Compound; Case; Functional; Remark; Result
gas-phase dissociation SiCl2(OSiMe3)⁺ → SiCl(OSiMe3) + Cl⁺; -; ωB97M-V//ωB97X-D3(BJ); not checked against measurements; energy of dissociation at 0 K 8.79 eV
outward O diffusion at Cu(110); O areal density 1.8 nm⁻², from the energetically preferred site 2.15–4.3 Å below the surface to that in the top 2.15 Å; BEEF-vdW + harmonic transition-state theory on rescaled rev-vdW-DF2 geometries and vibrations; -; "log₁₀ rate constant (s⁻¹) at 200 °C 9.1; log₁₀ rate constant (s⁻¹) at 300 °C 9.8; log₁₀ rate constant (s⁻¹) at 400 °C 10.2"
Mo(110) with half a monolayer of O adsorbed at three-fold hollows in a (2×1) pattern; "surface Mo atom (bonded to 2 O and 10 Mo, and to O of the adsorbate; 1.1 Å below the adsorbate-free surface's top heavy atom) beside reacted W(CO)6 (split into C5O5W (on Mo and O) and CO (on Mo)), θ = 0.89 nm⁻²"; PBEsol ΔSCF on r2SCAN+rVV10 geometries; "its lab check passed, but had no case like this; other products may be lower"; "Mo 3d5/2 core-electron binding energy (CEBE) from EF on a scale anchored to one measured line 228.24 eV; binding energy offset of the molybdenum 3d5/2 photoemission peak from the substrate's own peak 0.34 eV"
InCl(OCH2CF3) + Cl channel of gas-phase InCl2(OCH2CF3) dissociation; -; ωB97M-V//ωB97X-D3(BJ); not checked against measurements; dissociation energy at 0 K 3.79 eV